Within HISS, an O vacancy with added F near the interface of orthorhombic Hf$_{0.5}$Zr$_{0.5}$O$_{2}$(100) on amorphous Al$_{2}$O$_{3}$ (0.7 Å into the amorphous Al2O3 from interface 1) (remark: one site in one model; shallow levels aren't counted) is found to have a stable charge across the gap of orthorhombic Hf0.5Zr0.5O2 of 1 e.